DFT results

According to PBEsol+DMFT, MgZr2Mo (P4/mmm) has a long-time d-shell moment in the paramagnet (maximum over sites) of 0.106 μ_B, a largest unscreened (instantaneous) d-shell local moment of 1.725 μ_B and a ratio of the quasiparticle effective mass to the band mass of 1.040.

According to PBEsol+DMFT, tetragonal Hf5VRu4 (P4/mmm) (remark: not the ground state) has a long-time d-shell moment in the paramagnet (maximum over sites) of 1.911 μ_B and a largest unscreened (instantaneous) d-shell local moment of 2.526 μ_B.

At the PBEsol+DMFT level, Pd at the Al position (Pd_Al) in chalcopyrite silver aluminum disulfide (I-42d) (1 of 8 replaced) shows a long-time d-shell moment in the paramagnet (maximum over sites) of 0.278 μ_B and a largest unscreened (instantaneous) d-shell local moment of 0.861 μ_B.

According to PBEsol+DMFT, α-TeVO4 has a long-time d-shell moment in the paramagnet (maximum over sites) of 0.992 μ_B and a largest unscreened (instantaneous) d-shell local moment of 1.566 μ_B.

According to PBEsol+DMFT, P at the S position (P_S) in orthorhombic Rb2CoS2 (Ibam) (doped with 25% phosphorus) (remark: not the ground state) has a long-time d-shell moment in the paramagnet (maximum over sites) of 1.167 μ_B and a largest unscreened (instantaneous) d-shell local moment of 1.696 μ_B.

At the PBEsol+DMFT level, tetragonal Co4Pt4Ni (I4/mmm) shows a long-time d-shell moment in the paramagnet (maximum over sites) of 1.134 μ_B and a largest unscreened (instantaneous) d-shell local moment of 1.745 μ_B.

According to PBEsol+DMFT, the (0001) hexagonal VCo3 surface (P6_3/mmc) (6.0 Å thick film) has a long-time d-shell moment in the paramagnet (maximum over sites) of 0.477 μ_B, a largest unscreened (instantaneous) d-shell local moment of 1.938 μ_B and a ratio of the quasiparticle effective mass to the band mass of 1.728.

At the PBEsol+DMFT level, Co at the Mg position (Co_Mg) in ilmenite-type magnesium metagermanate (R-3) (doped with 12.5% cobalt) shows a long-time d-shell moment in the paramagnet (maximum over sites) of 2.876 μ_B and a largest unscreened (instantaneous) d-shell local moment of 2.899 μ_B.

According to PBEsol+DMFT, a (101) film of Cu2Al5 (~8 Å thick, outermost Cu replaced by Ni) has a long-time d-shell moment in the paramagnet (maximum over sites) of 0.084 μ_B, a largest unscreened (instantaneous) d-shell local moment of 0.940 μ_B and a ratio of the quasiparticle effective mass to the band mass of 1.094.

According to PBEsol+DMFT, the (001) tetragonal CaMn4Ge6 surface (I-42m) (13.1 Å thick film) has a long-time d-shell moment in the paramagnet (maximum over sites) of 2.221 μ_B and a largest unscreened (instantaneous) d-shell local moment of 2.778 μ_B.

According to PBEsol+DMFT, P at the C position (P_C) in trigonal FeAg3C6N6 (P-31m) (1 of 12 replaced) has a long-time d-shell moment in the paramagnet (maximum over sites) of 0.895 μ_B and a largest unscreened (instantaneous) d-shell local moment of 1.642 μ_B.

At the PBEsol+DMFT level, Pt at the Ni position (Pt_Ni) in hexagonal nickel nitride (1 of 18 replaced) shows a long-time d-shell moment in the paramagnet (maximum over sites) of 0.106 μ_B and a largest unscreened (instantaneous) d-shell local moment of 1.077 μ_B.

According to PBEsol+DMFT, NiPdAl2Pb2 (P-4m2) has a long-time d-shell moment in the paramagnet (maximum over sites) of 0.021 μ_B, a largest unscreened (instantaneous) d-shell local moment of 0.946 μ_B and a ratio of the quasiparticle effective mass to the band mass of 1.055.

According to PBEsol+DMFT, monoclinic FeCo2Pt3 (Cm) has a long-time d-shell moment in the paramagnet (maximum over sites) of 2.441 μ_B and a largest unscreened (instantaneous) d-shell local moment of 2.732 μ_B.

According to PBEsol+DMFT, monoclinic AgMnBr3 (C2/m) has a long-time d-shell moment in the paramagnet (maximum over sites) of 4.860 μ_B and a largest unscreened (instantaneous) d-shell local moment of 4.874 μ_B.

According to PBEsol+DMFT, tetragonal Mn3Fe3Pt2Ni2 (P4mm) has a long-time d-shell moment in the paramagnet (maximum over sites) of 3.647 μ_B and a largest unscreened (instantaneous) d-shell local moment of 3.788 μ_B.

At the PBEsol+DMFT level, Ni at the Ca position (Ni_Ca) in pyrochlore calcium pyrotantalate (1 of 8 replaced) shows a long-time d-shell moment in the paramagnet (maximum over sites) of 1.900 μ_B and a largest unscreened (instantaneous) d-shell local moment of 1.928 μ_B.

According to PBEsol+DMFT, a (111) film of CoPt3 (about 11 Å thick, with Ti for the outermost Co) has a long-time d-shell moment in the paramagnet (maximum over sites) of 1.641 μ_B, a largest unscreened (instantaneous) d-shell local moment of 1.928 μ_B and a ratio of the quasiparticle effective mass to the band mass of 2.337.

At the PBEsol+DMFT level, tetragonal ordered Zr0.75Ti0.25N (I4/mmm) shows a long-time d-shell moment in the paramagnet (maximum over sites) of 0.195 μ_B and a largest unscreened (instantaneous) d-shell local moment of 1.453 μ_B.

At the PBEsol+DMFT level, the (11-20) surface of VW2CN2 (P-6m2) (5.7 Å film) shows a long-time d-shell moment in the paramagnet (maximum over sites) of 0.350 μ_B, a largest unscreened (instantaneous) d-shell local moment of 1.780 μ_B and a ratio of the quasiparticle effective mass to the band mass of 1.133.

At the PBEsol+DMFT level, Li substituting for Fe in L12 Fe3Pt (Pm-3m) (1 in 24) (remark: doubtful: the cells may differ in a second way, such as a distortion that only some of them made, so their differences needn't come from the stated change) shows a long-time d-shell moment in the paramagnet (maximum over sites) of 2.515 μ_B and a largest unscreened (instantaneous) d-shell local moment of 2.770 μ_B.

According to PBEsol+DMFT, the (001) orthorhombic ZrNiGe surface (Pnma) (3.6 Å thick film) has a long-time d-shell moment in the paramagnet (maximum over sites) of 0.064 μ_B, a largest unscreened (instantaneous) d-shell local moment of 1.014 μ_B and a ratio of the quasiparticle effective mass to the band mass of 1.116.

According to PBEsol+DMFT, Pb at the Au position (Pb_Au) in tetragonal TiAu2 (I4/mmm) (1 of 18 replaced) has a long-time d-shell moment in the paramagnet (maximum over sites) of 0.672 μ_B and a largest unscreened (instantaneous) d-shell local moment of 1.745 μ_B.

According to PBEsol+DMFT, tetragonal Mn5FeNi4 (P4/m) has a long-time d-shell moment in the paramagnet (maximum over sites) of 3.620 μ_B and a largest unscreened (instantaneous) d-shell local moment of 3.757 μ_B.